DFT results

The mean line of the regular Ta atoms inside the electrode in a stack of TaN(001)/m-HfO2(001)/TaN(001) stack was studied in r2SCAN ΔSCF (remark: one small model of the interface; the stack has a lower, rebuilt form), where its ΔE_B(Ta 4f) relative to TaF5 vapor (solid referred to the Fermi level, vapor to the vacuum level) equals -11.95 eV.